Simulation summary

MgZr3Pt2PdAl2 (Amm2) / LDA (remark: doubtful: it includes the strain energy of another functional's geometry) / formation enthalpy: -0.9 eV atom⁻¹
Ag2GeMoN4 (I-4), on the lattice of Na2GeMoN4 / HSE06 (remark: without LO-TO splitting) / highest-frequency Γ mode without LO–TO splitting: 970 cm^-1
tetragonal AuAlTe₂ (gold aluminum telluride) (I-42d) / HSE06 / formation enthalpy: -0.4 eV atom⁻¹
RbCsO (F-43m) / LDA / cell volume per atom: 26 Å³ per atom